half-Heusler LaPdBi / vdW-DF3-opt2 / formation energy -1.0 eV/atom
C14 ScMn2 / rev-vdW-DF2 / volume 14 Å³/atom